{"formula": "hexagonal Al3InTe4", "sg": "P6_3mc", "xc": "r²SCAN+rVV10 and r²SCAN", "largest longitudinal e [C/m²]": 0.09, "largest longitudinal d [pC/N]": 3.3, "largest shear d [pC/N]": 3.0, "size of hydrostatic d [pC/N]": 3.1, "largest longitudinal g [mV m/N]": 56.3, "largest thickness coupling k2 [%]": 0.5}
{"formula": "cubic VAu3Se4", "sg": "P-43m", "xc": "r²SCAN+rVV10 and r²SCAN", "largest longitudinal e [C/m²]": 0.23, "largest longitudinal d [pC/N]": 10.2, "largest shear d [pC/N]": 17.6, "size of hydrostatic d [pC/N]": 0.0, "largest longitudinal g [mV m/N]": 107, "largest thickness coupling k2 [%]": 1.1}
{"formula": "tetragonal Sn2CdBeAs4", "sg": "I-42m", "xc": "r²SCAN+rVV10 and r²SCAN", "largest longitudinal e [C/m²]": 0.02, "largest longitudinal d [pC/N]": 0.3, "largest shear d [pC/N]": 2.0, "size of hydrostatic d [pC/N]": 0.0, "largest longitudinal g [mV m/N]": 1.9, "largest thickness coupling k2 [%]": 0.0}
{"formula": "rhombohedral ScBiO3", "sg": "R3c", "xc": "r²SCAN", "largest longitudinal e [C/m²]": 4.92, "largest longitudinal d [pC/N]": 74.9, "largest shear d [pC/N]": 139, "size of hydrostatic d [pC/N]": 38.6, "largest longitudinal g [mV m/N]": 112, "largest thickness coupling k2 [%]": 41.8}
{"formula": "orthorhombic ZrZnSr2S5", "sg": "Cmc2_1", "xc": "r²SCAN", "largest longitudinal e [C/m²]": 0.46, "largest longitudinal d [pC/N]": 6.5, "largest shear d [pC/N]": 5.3, "size of hydrostatic d [pC/N]": 6.2, "largest longitudinal g [mV m/N]": 43.3, "largest thickness coupling k2 [%]": 2.0}
{"formula": "tetragonal GaAgSiSe4", "sg": "I-4", "xc": "r²SCAN+rVV10 and r²SCAN", "largest longitudinal e [C/m²]": 0.16, "largest longitudinal d [pC/N]": 2.8, "largest shear d [pC/N]": 6.0, "size of hydrostatic d [pC/N]": 0.0, "largest longitudinal g [mV m/N]": 33.2, "largest thickness coupling k2 [%]": 0.4}
{"formula": "MgInGaTe4", "sg": "I-4", "xc": "r²SCAN+rVV10 and r²SCAN", "largest longitudinal e [C/m²]": 0.13, "largest longitudinal d [pC/N]": 2.7, "largest shear d [pC/N]": 5.4, "size of hydrostatic d [pC/N]": 0.0, "largest longitudinal g [mV m/N]": 29.3, "largest thickness coupling k2 [%]": 0.3}
{"formula": "rhombohedral ScSbO3", "sg": "R3m", "xc": "r²SCAN", "largest longitudinal e [C/m²]": 1.58, "largest longitudinal d [pC/N]": 25.1, "largest shear d [pC/N]": 50.8, "size of hydrostatic d [pC/N]": 9.4, "largest longitudinal g [mV m/N]": 174, "largest thickness coupling k2 [%]": 17.0}
{"formula": "monoclinic Al10Si2O19", "sg": "Pm", "xc": "r²SCAN", "largest longitudinal e [C/m²]": 0.51, "largest longitudinal d [pC/N]": 5.5, "largest shear d [pC/N]": 6.4, "size of hydrostatic d [pC/N]": 1.9, "largest longitudinal g [mV m/N]": 90.2, "largest thickness coupling k2 [%]": 3.1}
{"formula": "rhombohedral TiP2S6", "sg": "R3", "xc": "r²SCAN+rVV10 and r²SCAN", "largest longitudinal e [C/m²]": 0.05, "largest longitudinal d [pC/N]": 2.4, "largest shear d [pC/N]": 6.2, "size of hydrostatic d [pC/N]": 0.4, "largest longitudinal g [mV m/N]": 24.4, "largest thickness coupling k2 [%]": 0.1}
{"formula": "rhombohedral RbBe2BO3F2", "sg": "R32", "xc": "r²SCAN", "largest longitudinal e [C/m²]": 0.01, "largest longitudinal d [pC/N]": 0.2, "largest shear d [pC/N]": 1.3, "size of hydrostatic d [pC/N]": 0.0, "largest longitudinal g [mV m/N]": 3.7, "largest thickness coupling k2 [%]": 0.0}
{"formula": "cubic PtZrGe", "sg": "F-43m", "xc": "r²SCAN", "largest longitudinal e [C/m²]": 0.50, "largest longitudinal d [pC/N]": 3.1, "largest shear d [pC/N]": 5.4, "size of hydrostatic d [pC/N]": 0.0, "largest longitudinal g [mV m/N]": 17.8, "largest thickness coupling k2 [%]": 0.5}